DFT results

S4 Se2 Sn2 V1 (space group P-3m1) was studied in vdW-DF2, where its calculated band gap equals 0.0 eV. Within HSE06, Ga2 Mg3 Pd4 (space group P-3m1) ((0001) biaxial strain, ε∥ = +2.4%, ε⊥ = 0) is found to have a calculated band gap of 0.0 eV. Y4Po3Te (space group Pm-3m) was studied in MS2, where its calculated band gap equals 0.0 eV. Within LDA, LT-TiPtGe is found to have a calculated band gap of 0.9 eV. Ba2 O5 Sc2 (space group P4/mmm) was studied in DD-PBE0, where its calculated band gap equals 3.4 eV. Mo1 Ni3 (space group Pmmn) ((001) in-plane biaxial strain of +2.4%) was studied in LDA, where its calculated band gap equals 0.0 eV. Y3Cu2In3 (space group P-62m) was studied in optPBE-vdW, where its calculated band gap equals 0.0 eV. Ba3 O9 Pb1 Sn2 (space group P-3m1) was studied in HSE06, where its calculated band gap equals 1.5 eV.